amorphous In-Ga-Zn-O (In:Ga:Zn = 1:4:1), O atom (bonded to 1 In and 2 Ga; 2.26 Å from the defect) at an O vacancy with one H 3.1 Å away (charge -1; as H on metal; the missing O was bonded to 3 Ga; the metals nearest to the vacant site are Ga at 1.6 Å, Ga at 2.3 Å, Ga at 2.6 Å, Ga at 3.0 Å and Zn at 3.2 Å) by LAK on r²SCAN geometries (remark: such values missed their lab check; a learned potential made the glass; it may ionize in a larger cell; metals trap two of the electrons, and in HSE06 such forms are almost never as stable as charge +1; includes a lasting rearrangement of the glass) → C_Q(¹⁷O) 4.71 MHz
amorphous In-Ga-Zn-O (In:Ga:Zn = 2:1:3), O atom (bonded to 1 In, 1 Ga and 2 Zn; 3.45 Å from the defect) at an O vacancy (charge +2; the missing O was bonded to 2 In and 1 Zn; nearest metals Zn at 2.3 Å, In at 2.3 Å, In at 2.8 Å, In at 3.1 Å and In at 3.2 Å) by r2SCAN (remark: such values missed their lab check; a learned potential made the glass) → C_Q(¹⁷O) 1.94 MHz, quadrupole asymmetry parameter η 0.24
a-In-Ga-O (cation ratio In:Ga = 3:1), O atom (bonded to 3 In at 2.01 to 2.05 Å), defect-free, melt-quenched sample 5 by LAK on r²SCAN geometries (remark: such values missed their lab check; a learned potential made the glass) → C_Q(¹⁷O) 4.56 MHz
a-Ga-Zn-O (cation ratio Ga:Zn = 1:1), O atom (bonded to 1 Ga and 3 Zn at 1.81 to 2.28 Å), defect-free, melt-quenched sample 6 by LAK on r²SCAN geometries (remark: such values missed their lab check; a learned potential made the glass; the sign means little, as η is near 1) → C_Q(¹⁷O) -4.03 MHz